## Fe₆Ge₂P (P6̄2m)
HSE06 hybrid DFT results
calculated energy gap: 0.0 eV

## Ca4S3 (R-3m), (10-11) surface, 10.2 Å film
v2-sregTM results
electron work function: 3.8 eV

## YNiAl5 (P4/mmm), Hf substituting for Y, 25% Hf
r2SCAN+rVV10 results
mean density of states in a window of roughly ±0.4 eV centred on EF: 0.296 states/eV per atom

## CaPt₂GaSi (P4/nmm), (100) facet, 4.1 Å slab
HSE06 hybrid DFT results
electron work function: 3.7 eV

## Ga₃Al₂As₅ (I4̄m2), (100) facet, 6.0 Å slab
DFT-LDA results
remark: doubtful: it includes the strain energy of another functional's geometry
surface energy: 0.9 J/m^2

## Sc₃In₂Al₃N₈ (P2/m), silicon on the aluminum site (site 1 of 2), substitution level 1/6
HSE06 hybrid DFT results
calculated largest energy gap near the Fermi level: 2.615 eV
calculated HOMO-LUMO energy gap ΔEHL: 0.000 eV

## silver antimony telluride (C2/m)
HSE06 hybrid DFT results
remark: doubtful: it includes the strain energy of another functional's geometry
enthalpy of formation: -0.1 eV atom⁻¹
lab value: AgSbTe2 (Fm-3m): formation enthalpy = -44.5 kJ/mol (298 K, EMF)

## MnPt₃Cu (Cmcm), (010) facet, 9.2 Å slab
GGA-PBEsol results
remark: not the ground state
mean density of states in a window of roughly ±0.2 eV centred on EF: 0.924 states/eV per atom
spin polarisation near the Fermi level: 45.91 %
largest atomic spin magnetic moment: 3.338 Bohr magnetons

## Pt₄Cu₃Sn (I4/mmm), (100) facet, 4.0 Å slab
GGA-PBEsol results
surface energy: 1.9 J/m^2

## Pb₂SnSSe₂ (Imm2)
PET-OMAD-S (machine-learned potential) results
lowest optical phonon frequency at Γ (imaginary shown as negative): 24.13 cm⁻¹

## Mg₆RhBi₂ (P6̄2m)
GGA-PBEsol results
average volume per atom: 22 Å³ per atom

## Zr2Rh2Au (P4/mbm), (100) surface, 11.0 Å film
rev-vdW-DF2 results
remark: doubtful: the cells may differ in a second way, such as a distortion that only some of them made, so their differences needn't come from the stated change
electron work function: 4.0 eV

## RuPd₃Si₄ (Pm)
vdW-DF-cx results
enthalpy of formation: -0.6 eV atom⁻¹

## Rh₃In₄ (R3̄m), (101̄1) facet, 11.5 Å slab
GGA-PBEsol results
electron work function: 4.2 eV

## bismuth selenochloride (Pnma)
PET-OMat-S+D3(BJ) (machine-learned potential) results
enthalpy of formation: -0.8 eV atom⁻¹

## Pb₃SnSSe₃ (Pmm2), neutral vacancy on the selenium sublattice (site 3 of 3), 32-atom supercell, elemental reference states
r2SCAN meta-GGA results
remark: doubtful
formation energy: 2.2 eV

## WMo₂S₃Se₃ (P3m1), tantalum on the molybdenum site (next to 3 S and 3 Se), substitution level 1/8
HSE06+D3(BJ) results
calculated HOMO-LUMO energy gap ΔEHL: 0.000 eV

## Ca₂PdAl₃ (P6₃/mmc), (101̄0) facet, 4.8 Å slab
vdW-DF3-opt2 results
mean density of states in a window of roughly ±0.2 eV centred on EF: 0.949 states/eV per atom

## Hf3ZrSn2S4Se8 (Cm)
HSE06+D3(BJ) results
remark: doubtful: it includes the strain energy of another functional's geometry
ΔE_mix vs. P3m1 Hf₂SnS₂Se₄ and P3m1 Zr₂SnS₂Se₄: 0.998 meV per atom

## PdAu₄SnAs₂ (Immm)
GGA-PBEsol results
remark: doubtful: the cell and its end members may not have kept one structure
ΔE_mix vs. Immm Au₅SnAs₂ and Immm Pd₅SnAs₂: -5.408 meV per atom

## InGaAl₁₀Sb₂As₁₀ (Fmm2)
GGA-PBEsol results
enthalpy of formation: -0.3 eV atom⁻¹

## GaAl₂As₃ (Pmn2₁), (100) facet, 8.0 Å slab
HISS results
calculated direct gap Eg,dir: 2.336 eV

## Pt₃Cu, (110) film, slab thickness ca. 10 Å, Miller indices {100} in the underlying cubic lattice, Ti substitution at the outermost Pt positions
GGA-PBEsol results
calculated energy gap: 0.0 eV

## TaRuCu (I4mm), platinum on the ruthenium site, substitution level 1/9
GGA-PBEsol results
mean density of states in a window of roughly ±0.4 eV centred on EF: 0.631 states/eV per atom